{"formula": "restructured form of adsorbate-free C54-TiSi2(001) after adsorbing 7.7 F per nm²", "case": "1.57 nm^2 surface supercell", "xc": "r2SCAN+rVV10", "remark": "a rebuilt layer, which a real surface needn't reach; from a provisional projection", "mean ICOHP(F–Ti) for added F with 1 Si and 1 Ti neighbours [eV]": -1.69, "mean F-Ti bond order ICOBI for added F bonded to 1 Si and 1 Ti": 0.17, "average ICOHP per F–Si bond, added F bound to 1 Si and 1 Ti [eV]": -7.73, "mean fluorine–silicon bond order ICOBI for newly added fluorine bonded to 1 silicon and 1 titanium": 0.57}
{"formula": "fluorinated TiO2(anatase)(001), 4.7 nm⁻² terminal F, loaded with 6.2 nm⁻² HF", "case": "1.28 nm^2 surface supercell", "xc": "r2SCAN+rVV10", "remark": "a rebuilt layer, which a real surface needn't reach; from a provisional projection", "mean F-Ti ICOHP for added fluorine bonded to 2 Ti [eV]": -3.44, "mean F-Ti bond order (ICOBI) for added F bonded to 2 Ti": 0.39}